DFT results

r2SCAN predicts that CoPt2Sn in P4/mmm (remark: not the ground state) has a magnetization M of 0.48 Bohr magnetons per atom.
HSE06 predicts that D022 VPd3 in I4/mmm (ε_biax = +1% in the (001) plane) (remark: doubtful: the run may have ended in a false, metastable or unconverged electronic or spin state) has a magnetization M of 0.60 Bohr magnetons per atom.
r2SCAN+SOC gives Ba2FeO3 in Immm a magnetization M of 0.50 Bohr magnetons per atom.
revTPSS predicts that γ′-Ni3Al in Pm-3m (+2% [001] uniaxial strain, lateral dimensions fixed) has a magnetization M of 0.20 Bohr magnetons per atom. In experiments on unstrained Ni3Al (Pm-3m), the saturation moment per atom is 0.0563 μB (magnetization measurement).
PBEsol+SOC predicts that DyPtSi3 in I4mm has a magnetization M of 0.90 Bohr magnetons per atom.
vdW-DF-cx gives MnFeS2 in P-4m2 a magnetization M of 0.29 Bohr magnetons per atom.
r2SCAN predicts that SrMn2NAs in Cmcm (lattice fixed to that of CaMn2NAs) has a magnetization M of 0.00 Bohr magnetons per atom.
AM05 predicts that MnRh2Al3 in P4/mmm (on the lattice of MnCo2Al3) has a magnetization M of 0.24 Bohr magnetons per atom.
r2SCAN predicts that Hf2FeCu in Fm-3m has a magnetization M of 0.09 Bohr magnetons per atom.
r2SCAN+rVV10 predicts that CoCu7 in Fmmm has a magnetization M of 0.00 Bohr magnetons per atom.
SCAN gives Li2MnSnSe4 in I-4 (ε_biax = +3% in the (001) plane) a magnetization M of 0.00 Bohr magnetons per atom.
HSE06 gives Ba2SrRuS6 in R-3 (remark: not the ground state) a magnetization M of 0.40 Bohr magnetons per atom.
AM05 predicts that Y3Co2Ga in P4/mmm (ε_biax = -1.5% in the (001) plane) (remark: doubtful) has a magnetization M of 0.15 Bohr magnetons per atom.
PBEsol gives CoNi2Al in R-3m (lattice fixed to that of CoNi2Cu) a magnetization M of 0.53 Bohr magnetons per atom.
HSE06 gives ordered PrZnAl2Si0.5Ge0.5 in Amm2 a magnetization M of 0.44 Bohr magnetons per atom.
r2SCAN predicts that EuAgSn3 in I4mm has a magnetization M of 1.40 Bohr magnetons per atom.
rVV10 predicts that α-O (P = 3 GPa) has a magnetization M of 1.00 Bohr magnetons per atom.
r2SCAN+rVV10 predicts that CuF3 in C2/m has a magnetization M of 0.50 Bohr magnetons per atom.
HSE06 gives Cu3Au-type PtNi3 (ε_biax = +2% in the (110) plane) (remark: doubtful: the cells may be in different spin or electronic states, so their differences needn't come from the stated change) a magnetization M of 0.84 Bohr magnetons per atom. Experiment gives unstrained PtNi3 (Cu3Au type (L1_2), ordered, Pm-3m) a saturation moment per atom of 0.38 μB (annealed, ordered; extrapolated to 0 K).
HSE06+D3(BJ) gives ZrVBr6 in P-31m (at 3 GPa) a magnetization M of 0.00 Bohr magnetons per atom.
r2SCAN predicts that CoPdAgIn in Pmmm ([001]–[010] shear strain: +1.5%) has a magnetization M of 0.44 Bohr magnetons per atom.
rVV10 predicts that V2SnPtS8 in P3m1 has a magnetization M of 0.17 Bohr magnetons per atom.
r2SCANh predicts that NdHI2 in P6_3/mmc ([11-20]–[0001] shear strain: +1.5%) has a magnetization M of 0.75 Bohr magnetons per atom.
HSE06 predicts that 1T-CrS2 has a magnetization M of 0.74 Bohr magnetons per atom.
optB86b-vdW predicts that Co2PdPt in P4/mmm has a magnetization M of 1.11 Bohr magnetons per atom.
WC gives YZrCu2 in Fm-3m (remark: doubtful) a magnetization M of 0.00 Bohr magnetons per atom.
HSE06 gives CoNi2Cu in P4/mmm a magnetization M of 0.87 Bohr magnetons per atom.
r2SCAN+rVV10+SOC predicts that CrSe2 in R-3m has a magnetization M of 0.76 Bohr magnetons per atom.
PBEsol gives CuCrO2 in Cmcm (at 3 GPa) a magnetization M of 0.00 Bohr magnetons per atom.
HSE06 gives Ti2CoGa3 in P4/mmm a magnetization M of 0.05 Bohr magnetons per atom.
PBEsol gives MnZn3Se4 in P-42m a magnetization M of 0.00 Bohr magnetons per atom.
LAK predicts that BaCrNiAs2 in I-4m2 (at 16 GPa) (remark: doubtful) has a magnetization M of 0.40 Bohr magnetons per atom.